Calculated properties

Sc3Zr2PbB8Bi in P3m1 by r2SCAN → total magnetic moment per atom 0.00 μB/atom
(331) Ca2Ir surface in Fm-3m by r2SCAN+rVV10 → γ_surf 0.88 J m⁻²
Nb2Si3Te in P4mm by r2SCAN → formation energy from the elements -0.46 eV per atom
(0001) Na3Be2ZnP3 surface in P-62m by r2SCAN (remark: may be polar) → γ_surf 1.00 J m⁻²
CsZn2AlTe4 in C2221 by HSE06+D3 → total magnetic moment per atom 0.00 μB/atom
(210) HfWSi surface in Pnma by r2SCAN → work function 4.50 eV
K2Zn(N3)N in P2/m by r2SCAN+rVV10 → total magnetic moment per atom 0.00 μB/atom
NiIrSn in P63/mmc, (11-20) surface by r2SCAN (remark: on (11−20), with the saddle 0.51 eV below the gas) → r2SCAN E_act for surface dissociation of H2S (gas-phase initial state) 0.00 eV
Ag2BeSiS4 in Pc by r2SCAN+rVV10 → modulus of rigidity 24 GPa, Young's modulus E 65 GPa
LaLuSe3 in P21/m by the study of doping limits (r2SCAN+rVV10, against HSE06's band edges) → p-type doping limit above the VBM -0.45 eV, n-type pinning energy below the CBM -0.86 eV
Y2Sc6Hf3S9 in Cm by r2SCAN → modulus of rigidity 55 GPa, Young's modulus E 138 GPa
CsAlWSi2N5 in P3 by r2SCAN+rVV10 → modulus of rigidity 21 GPa, Young's modulus E 54 GPa
(001) HfSnO4 surface in Amm2 by r2SCAN → γ_surf 1.33 J m⁻²
(110) ordered inverse spinel Mg2TiO4 surface by r2SCAN → ionization energy 6.24 eV
K2Hf4Zr2C3O6 in C2/m, compare: mixture by LDA → DFT-LDA atomic volume 13.75 Å^3/atom, formation energy in the local density approximation -2.376 eV per atom
OsTe2 in Pa-3 by r2SCAN+rVV10 → theoretical density 11.17 g/cc, formation energy with respect to competing phases 6 meV atom⁻¹, E_coh per atom 4.62 eV per atom